Q: What does r2SCAN+D3(BJ) give for monoclinic MgSn₂ZnO₄ (space group Pm)?
A: The lattice constant a is 4.094 Å, the lattice constant b is 4.027 Å and the lattice constant c is 6.918 Å.

Task: estimate the r²SCAN result for SnSi10C (space group Pm).
Answer: lattice constant a 6.608 Å, lattice constant b 3.765 Å and lattice constant c 9.284 Å

Q: What does r²SCAN give for an Ag_{Cu} center in NiAs-type SnCu (space group P6₃/mmc) (substitution level 1/16)?
A: The lattice constant a is 4.151 Å, the lattice constant c is 5.071 Å, the mean distance from the doped site to its 8 nearest neighbours is 2.754 Å and the change in volume per atom is 1.563 %.

Task: estimate the r²SCAN result for hexagonal TaAgS₂ (space group P6₃/mmc).
Answer: lattice constant a 3.322 Å, lattice constant c 15.81 Å, density 7.756 g/cm³, mean distance to the nearest neighbour 2.419 Å and shortest distance between two atoms 2.403 Å

Q: What does r²SCAN give for hexagonal CaZnSi (space group P6₃/mmc)?
A: The lattice constant a is 4.196 Å and the lattice constant c is 8.282 Å.

Task: estimate the r²SCAN result for Bi substituting for Sb (site 2 of 2) in In2PSb (space group P1) (1 in 9).
Answer: lattice constant a 6.230 Å, lattice constant b 7.607 Å, lattice constant c 8.830 Å, mean distance from the doped site to its 4 nearest neighbours 2.882 Å and change in volume per atom 0.450 %

Q: What does r²SCAN give for an As_{Bi} center in tetragonal Pt₅GaBi (space group P4/mmm) (substitution level 1/4)?
A: The lattice constant a is 3.967 Å, the lattice constant c is 7.593 Å, the mean distance from the doped site to its 8 nearest neighbours is 2.668 Å and the change in volume per atom is -2.222 %.

Task: estimate the r²SCAN result for tetragonal Nb₅MoSi₂ (space group P4̄m2).
Answer: lattice constant a 5.051 Å, lattice constant c 5.071 Å, density 7.913 g/cm³, mean distance to the nearest neighbour 2.588 Å and mean distance from Nb to its 14 nearest neighbours 2.940 Å

Q: What does r2SCAN+D3(BJ) give for monoclinic PtPd₃Se₈ (space group C2/m)?
A: The lattice constant a is 9.866 Å, the lattice constant b is 7.489 Å, the lattice constant c is 8.151 Å, the density is 7.938 g/cm³, the mean distance to the nearest neighbour is 2.511 Å and the β of the conventional cell is 127.2 °.

Q: What does r²SCAN give for Cs2SrCdAs2 (space group P-4m2)?
A: The lattice constant a is 5.016 Å and the lattice constant c is 8.567 Å.

Q: What does r²SCAN give for MgCoNi2N (space group P4/mmm)?
A: The lattice constant a is 3.813 Å, the lattice constant c is 3.727 Å, the density is 6.579 g/cm³, the mean distance to the nearest neighbour is 2.041 Å and the mean distance from Co to its 2 nearest neighbours is 1.863 Å.

Task: estimate the r²SCAN result for orthorhombic iron vanadate (space group Imma).
Answer: lattice constant a 6.000 Å, lattice constant b 6.121 Å and lattice constant c 6.743 Å

Task: estimate the r²SCAN result for orthorhombic Sn₄As₃S (space group Cmmm).
Answer: lattice constant a 8.097 Å, lattice constant b 11.55 Å and lattice constant c 4.073 Å

Q: What does r²SCAN give for a P_{Se} center in rhombohedral BeZnSeTe (space group R3m) (substitution level 1/7)?
A: The lattice constant a is 3.986 Å, the lattice constant c is 19.58 Å, the mean distance from the doped site to its 4 nearest neighbours is 2.248 Å and the change in volume per atom is -0.938 %.

Q: What does r²SCAN give for a Zr_{V} center in orthorhombic TaV₂Ge₆ (space group C222) (substitution level 1/8)?
A: The lattice constant a is 4.897 Å, the lattice constant b is 8.437 Å, the lattice constant c is 6.668 Å, the mean distance from the doped site to its 10 nearest neighbours is 2.804 Å and the change in volume per atom is 1.958 %.

Q: What does GGA-PBEsol give for cubic NbWMn₄ (space group F4̄3m)?
A: The lattice constant a is 6.670 Å.

Task: estimate the r²SCAN result for Mo substituting for Al in rhombohedral LaAlO3 (space group R-3c) (1 in 8).
Answer: lattice constant a 5.431 Å, lattice constant c 13.20 Å, mean distance from the doped site to its 6 nearest neighbours 2.054 Å and change in volume per atom 3.031 %

Task: estimate the r2SCAN+D3(BJ) result for Hf2SnSe4Te2 (space group P3m1).
Answer: lattice constant a 3.851 Å and lattice constant c 19.35 Å

Task: estimate the r²SCAN result for monoclinic Zn₁₀STe₉ (space group Cm).
Answer: lattice constant a 34.94 Å, lattice constant b 4.283 Å, lattice constant c 7.397 Å and β of the conventional cell 94.16 °

Task: estimate the r²SCAN result for a Pd_{Ru} center in cubic Sr₂RuNbO₆ (space group Fm3̄m) (substitution level 1/4).
Answer: lattice constant a 7.985 Å, mean distance from the doped site to its 6 nearest neighbours 2.029 Å and change in volume per atom 0.716 %

Q: What does r²SCAN give for triclinic Y₃RhGe₃ (space group P1̄)?
A: The lattice constant a is 4.263 Å, the lattice constant b is 5.780 Å and the lattice constant c is 13.15 Å.

Q: What does r²SCAN give for a P_{N} center (site 2 of 2) in trigonal Nb₈CN₃ (space group P3̄m1) (substitution level 1/12)?
A: The lattice constant a is 3.151 Å, the lattice constant c is 19.58 Å, the mean distance from the doped site to its 6 nearest neighbours is 2.319 Å and the change in volume per atom is 1.719 %.

Q: What does GGA-PBEsol give for monoclinic CrCo₅ (space group Cm) (remark: doubtful)?
A: The lattice constant a is 8.956 Å, the lattice constant b is 2.461 Å, the lattice constant c is 5.778 Å, the density is 9.328 g/cm³, the mean distance to the nearest neighbour is 2.416 Å and the β of the conventional cell is 104.3 °.

Task: estimate the r²SCAN result for a Cs_{K} center in triclinic KAuBr₆ (space group P1̄) (substitution level 1/4).
Answer: lattice constant a 5.277 Å, lattice constant b 7.296 Å, lattice constant c 7.831 Å, mean distance from the doped site to its 10 nearest neighbours 3.753 Å and change in volume per atom 2.302 %

Task: estimate the GGA-PBEsol result for Cd substituting for Al in BiAlB2O6 (space group C2) (1 in 4).
Answer: lattice constant a 7.099 Å, lattice constant b 6.117 Å, lattice constant c 7.091 Å, mean distance from the doped site to its 4 nearest neighbours 2.077 Å and change in volume per atom 3.416 %

Task: estimate the GGA-PBEsol result for trigonal SrNa₂Se₂ (space group P3̄m1).
Answer: lattice constant a 4.586 Å, lattice constant c 7.459 Å, density 3.562 g/cm³, mean distance to the nearest neighbour 2.912 Å and mean distance from Se to its 7 nearest neighbours 2.999 Å

Task: estimate the r2SCAN+D3(BJ) result for Nb substituting for Hf (next to 3 S and 3 Se) in Hf2SSe3 (space group P3m1) (1 in 8).
Answer: lattice constant a 3.692 Å, lattice constant c 12.21 Å, mean distance from the doped site to its 6 nearest neighbours 2.574 Å and change in volume per atom -1.525 %

Task: estimate the r²SCAN result for a Se_{S} center (next to 3 W) in a sheet of TaW₂SnS₈ (substitution level 1/32).
Answer: lattice constant a 3.314 Å, lattice constant b 11.70 Å, height between the outermost atoms 3.305 Å, mean distance from the doped site to its 3 nearest neighbours 2.538 Å and change in area per atom 0.190 %

Task: estimate the r²SCAN result for trigonal In₅AlP₄Sb₂ (space group P3m1).
Answer: lattice constant a 4.269 Å and lattice constant c 21.10 Å

Q: What does GGA-PBEsol give for a Ce_{Ba} center in rhombohedral Ba₂LaTaO₆ (space group R3̄) (12.5% Ce substitution)?
A: The lattice constant a is 6.120 Å, the lattice constant c is 14.55 Å, the mean distance from the doped site to its 3 nearest neighbours is 2.465 Å and the change in volume per atom is -0.759 %.

Task: estimate the GGA-PBEsol result for a (100) film of Pd4Au4Ag (about 8 Å thick (on the ordered crystal's own axes)).
Answer: lattice constant a 3.994 Å, lattice constant b 8.439 Å, mean distance to the nearest neighbour 2.747 Å and height between the outermost atoms 6.988 Å

Task: estimate the r²SCAN result for tetragonal Ti₅GaSb₂ (space group I4/mcm).
Answer: lattice constant a 10.43 Å, lattice constant c 5.183 Å, density 6.513 g/cm³, mean distance to the nearest neighbour 2.691 Å and shortest distance between two atoms 2.591 Å
Experiment gives Ti5GaSb2 (I4/mcm) a = 10.642, c = 5.327 Å (tetragonal).